DFT results

Formula  System  Functional  Remark  0 K thermochemical limit for the reaction [eV]
gas-phase dissociative ionization e⁻ + NiCl2(SMe2) → NiCl(SMe2) + Cl⁺ + 2 e⁻  -  B2GP-PLYP-D3(BJ)//ωB97X-D3(BJ)  not checked against measurements; the double hybrid and the other functionals disagree  15.48
gas-phase dissociative electron attachment e⁻ + 1,4-C6H4F2 → C6H3F2 (SMILES Fc1[c]cc(F)cc1) + H⁻  parent molecule: 1,4-difluorobenzene  CCSD(T)//ωB97X-D3(BJ)  not checked against measurements  4.21
the gas-phase dissociative electron attachment e⁻ + GeH2(CO) → GeH2⁻ + CO  -  B2GP-PLYP-D3(BJ)//ωB97X-D3(BJ)  not checked against measurements  -0.29
gas-phase ion-pair process e⁻ + AlH(NH2)2 → AlH(NH2)⁺ + NH2⁻ + e⁻  -  B2GP-PLYP-D3(BJ)//ωB97X-D3(BJ)  not checked against measurements  10.74
e + TeOCl2 → O + TeCl2+ + 2e (dissociative ionization, gas phase)  -  CCSD(T)//ωB97X-D3(BJ)  not checked against measurements  12.59
e + TaO2Br → Br + TaO2+ + 2e (dissociative ionization, gas phase)  -  CCSD(T)//ωB97X-D3(BJ)  not checked against measurements  12.46
gas-phase dissociative electron attachment e⁻ + 4-CF3C6H4NH2 → C7H5F3N⁻ (SMILES [NH]c1ccc(C(F)(F)F)cc1) + H  parent molecule: 4-(trifluoromethyl)aniline  PBE0-D3(BJ)//ωB97X-D3(BJ)  not checked against measurements  1.72
e + GeH2FCl → H + GeHFCl+ + 2e (dissociative ionization, gas phase)  -  PBE0-D3(BJ)//ωB97X-D3(BJ)  not checked against measurements  11.88
the gas-phase dissociative electron attachment e⁻ + ZrCp(NMe2) → Zr(NMe2)⁻ + Cp  -  ωB97M-V//ωB97X-D3(BJ)  not checked against measurements  3.95
gas-phase dissociative electron attachment e⁻ + ZrCpCl → ZrCp + Cl⁻  -  r²SCAN-D4//ωB97X-D3(BJ)  not checked against measurements; a ground state's spin is unsure  1.97
dissociative electron attachment to gas-phase CBrI yielding Br⁻ and CI  -  CCSD(T)//ωB97X-D3(BJ)  not checked against measurements  -0.60
electron-induced ion-pair dissociation of gaseous InH2(NiPr2) into the InH2⁻ anion and a rearranged NiPr2⁺ cation  -  PBE0-D3(BJ)//ωB97X-D3(BJ)  not checked against measurements  6.37
electron-impact ion-pair formation from gas-phase MnH(CO)5 giving Mn(CO)5⁺ and H⁻  -  B2GP-PLYP-D3(BJ)//ωB97X-D3(BJ)  not checked against measurements  10.52
gas-phase ion-pair formation e⁻ + iPr-fmd → (CH3)2CHNCH⁻ + NiPr⁺ (rearranged) + e⁻  parent molecule: the neutral radical of the N,N'-diisopropylformamidinato ligand  B2GP-PLYP-D3(BJ)//ωB97X-D3(BJ)  not checked against measurements  9.36
the gas-phase dissociative ionization e⁻ + TaBr5 → TaBr4⁺ + Br + 2 e⁻  -  PBE0-D3(BJ)//ωB97X-D3(BJ)  not checked against measurements  9.76
gas-phase dissociative electron attachment e⁻ + In(C5Me5)Me → InMe⁻ + C5Me5  -  r²SCAN-D4//ωB97X-D3(BJ)  not checked against measurements  0.70